formula & symmetry & system & theory & remark & result \\
\hline
Br$_4$Cl$_2$Rb$_5$Tl & Cm & - & DFT (PBEsol) & - & volume 37.5 Å³ per atom \\
Ir$_2$PuSi$_2$ & P4/nmm & - & r2SCAN meta-GGA & not the ground state & net moment 1.03 μB per atom \\
AlBa$_2$Zn$_7$ & P$\bar{4}$m2 & gold on the zinc site (Au$_{\mathrm{Zn}}$) (site 4 of 5), doped with 14.3% gold & r2SCAN meta-GGA & - & density of states within about 0.4 eV of the Fermi level 0.552 states/eV per atom \\
MoS$_4$Zr & P$\bar{3}$m1 & nitrogen on the sulfur site (N$_{\mathrm{S}}$) (site 4 of 4), on 1 of 32 sublattice sites & BEEF-vdW & - & density of states within about 0.4 eV of the Fermi level 0.239 states/eV per atom \\
rock-salt scandium nitride & Fm$\bar{3}$m & vanadium on the scandium site, on 1 of 16 sublattice sites & DFT (PBEsol) & - & density of states within about 0.4 eV of the Fermi level 0.186 states/eV per atom; spin polarisation near the Fermi level 13.74 %; net spin moment of the cell 0.348 μB; largest spin moment on one atom 0.288 μB \\
As$_4$Br$_4$SSe$_3$ & Cm & - & rVV10 & - & mean electron mass 0.23 electron masses \\
Ag4CoIr3Te8 & R-3m & - & MACE-MPA-0 (machine-learned potential) & - & energy of formation -0.11 eV per atom \\
CdS$_2$SeZn$_2$ & P6$_3$mc & - & HSEsol & - & calculated smallest direct gap 2.276 eV \\
Ni$_3$Pd$_2$ & R$\bar{3}$m & - & r2SCAN meta-GGA & - & lattice constant a 2.630 Å; lattice constant c 31.35 Å; density 10.31 g/cm³; mean distance to the nearest neighbour 2.506 Å; shortest distance between two atoms 2.438 Å \\
S$_3$Se$_5$Sn$_2$Zr$_2$ & P3m1 & neutral vacant selenium site (Va$_{\mathrm{Se}}$) (site 5 of 5), 36 atoms/cell & r2SCAN+rVV10 & doubtful: the moment doesn't fit the electron count, so bands are partly filled on this k-mesh & net spin moment of the cell 1.621 μB; largest spin moment on one atom 0.296 μB \\
Mo$_3$S$_6$Se$_2$Ta & P$\bar{6}$m2 & - & rVV10 & - & density of states within about 0.4 eV of the Fermi level 0.214 states/eV per atom \\
Al$_2$Ga$_3$NP$_4$ & - & (010) surface slab, thickness t ≈ 8 Å (ordered-cell indices), As substitution at the outermost P sites & r2SCAN meta-GGA & - & calculated smallest direct gap 1.857 eV \\
Ce$_2$In & P6$_3$/mmc & - & HSE03 & - & calculated band gap 0.00 eV \\
Ga$_3$NbTi$_4$ & I4/mmm & (100) surface plane, thickness t = 4.4 Å & DFT (PBEsol) & - & density of states within about 0.2 eV of the Fermi level 1.163 states/eV per atom \\
MgRu2Al3 & P4/mmm & (101) surface, 11.7 Å film & rev-vdW-DF2 & - & density of states within about 0.2 eV of the Fermi level 0.478 states/eV per atom \\
Pd5Ag2Te & I4mm & neutral Te vacancy, 32-atom cell, from the pure elements & r2SCAN meta-GGA & - & defect formation energy 2.62 eV \\